bare β-Ga2O3(010), F atom (bonded to Ga of the surface) of reacted hexafluorobutadiene (split into F (on Ga) and C4F5 (on Ga and O)), coverage 0.73 per nm² by r²SCAN on r²SCAN+rVV10 geometries (remark: the surface is metastable, as it has a lower form; other products may be lower) → ground-state Bader charge of F -0.74 e, Bader charge on core-ionised F, counting the hole's positive charge 0.01 e, Bader electrons gained by the adsorbate upon core-hole creation (overestimates the charge transfer) 0.23